Compound  Symmetry  Method  Result
Fr2Tl2IBr3  Pm  r²SCAN  mean interatomic distance between bromine and its 6 nearest neighbouring atoms 3.564 angstrom; mean interatomic distance between iodine and its 6 nearest neighbouring atoms 3.681 angstrom
K3Cs3BrCl2I3  Cm  r²SCAN  mean interatomic distance between bromine and its 6 nearest neighbouring atoms 3.491 angstrom; mean interatomic distance between chlorine and its 6 nearest neighbouring atoms 3.406 angstrom